Computed values

ω-Al$_7$Cu$_2$Ru (1 1 1) surface; r²SCAN; surface energy per unit area: 1.50 J/m²
Mg3TeSe2 (space group Cmc21), (310) surface; r²SCAN+rVV10; surface energy per unit area: 0.53 J/m²
Al$_6$Ca$_4$O$_{13}$ (2 1 1) surface (space group I-43m, #217); r²SCAN; surface energy per unit area: 1.45 J/m²
CaNb$_4$O$_6$ (0 0 1) surface (space group P4/mmm, #123); r²SCAN; surface energy per unit area: 1.09 J/m²
CaTi2O5 (space group Cmcm), (113) surface; r²SCAN; surface energy per unit area: 1.00 J/m²
Al$_2$MgN$_4$Si (0 1 0) surface (space group Pmn2$_1$, #31); r²SCAN+rVV10; surface energy per unit area: 2.33 J/m²
MgNSc$_3$ (1 0 0) surface (space group Pm-3m, #221); r²SCAN; surface energy per unit area: 1.27 J/m²
Ca2Mn3O8 (space group C2/m), (110) surface; r²SCAN; surface energy per unit area: 1.16 J/m²
Ru3Ge7 (space group Im-3m), (211) surface; r²SCAN; surface energy per unit area: 1.21 J/m²
Ba$_5$Co$_5$O$_{14}$ (11-20) surface (space group P-3m1, #164); r²SCAN; surface energy per unit area: 0.91 J/m²
TiP-type AsZr (10-12) surface (space group P6$_3$/mmc, #194); r²SCAN; surface energy per unit area: 1.42 J/m²
AgTe$_2$Tl$_3$ (0 1 0) surface (space group P2$_1$/c, #14); r²SCAN+rVV10; surface energy per unit area: 0.33 J/m²
HgTeO3 (space group P-1), (-111) surface; r²SCAN; surface energy per unit area: 0.27 J/m²
Cs$_4$P$_2$Se$_9$ (2 0 -1) surface (space group C2/c, #15); r²SCAN+rVV10; surface energy per unit area: 0.29 J/m²
Li$_2$O$_3$Zr (0 0 1) surface (space group C2/m, #12); r²SCAN (remark: may be polar); surface energy per unit area: 2.62 J/m²
Pd5AlSb (space group P4/mmm), (113) surface; r²SCAN; surface energy per unit area: 1.40 J/m²
Ca3CdO4 (space group Pm-3m), (310) surface; r²SCAN; surface energy per unit area: 1.10 J/m²
Cr$_3$Te$_4$ (1 0 0) surface (space group C2/m, #12); r²SCAN; surface energy per unit area: 0.25 J/m²
Ta4Nb2C5 (space group C2/m), (131) surface; r²SCAN; surface energy per unit area: 1.92 J/m²
Ge$_2$Lu (0 6 1) surface (space group Cmcm, #63); r²SCAN; surface energy per unit area: 1.00 J/m²
GaMg$_2$O$_6$Sb (10-14) surface (space group R3, #146); r²SCAN (remark: may be polar); surface energy per unit area: 1.68 J/m²
HfMoO$_4$ (1 0 0) surface (space group Cmmm, #65); r²SCAN; surface energy per unit area: 1.31 J/m²
Sn$_2$Ti$_5$ (11-20) surface (space group R-3m, #166); r²SCAN; surface energy per unit area: 1.54 J/m²
Ac$_2$Ge$_2$Te (10-14) surface (space group R-3m, #166); r²SCAN+D4; surface energy per unit area: 0.86 J/m²